DFT results

Calculations on *CH3N(CH)CH2 → *CH3N(C)CH2 + *H over Mo(110) with rev-vdW-DF2 (remark: this method missed its lab check) yield an E_TS − E_IS, with the adsorbed reactant as initial state of 0.53 eV.
Calculations on the reaction CH2C(C)C(CH2)CH2* → CH2C(C)C(CH)CH2* + H* on Ru(10-15) with optB88-vdW//rev-vdW-DF2 (remark: the same calculation in rev-vdW-DF2 missed its lab check) yield an E_TS − E_IS, with the adsorbed reactant as initial state of 1.00 eV.
Calculations on Rh(CH2CHCH2)3* → Rh(CH2CHCH2)2* + CH2CHCH2* on Rh(211) with optB88-vdW//rev-vdW-DF2 (remark: the same calculation in rev-vdW-DF2 missed its lab check; it probably has a faster way to split; DFT didn't follow the whole path) yield an E_TS − E_IS, with the adsorbed reactant as initial state of 0.19 eV and a saddle-point energy with respect to the gaseous reactant of -3.97 eV.
Calculations on the reaction Ir(CH2CHCH2)(CH2CCH2)* → Ir(CH2CHCH2)* + CH2CCH2* on Ir(211) with r2SCAN+rVV10//rev-vdW-DF2 (remark: the same calculation in rev-vdW-DF2 missed its lab check) yield an E_TS − E_IS, with the adsorbed reactant as initial state of 0.80 eV.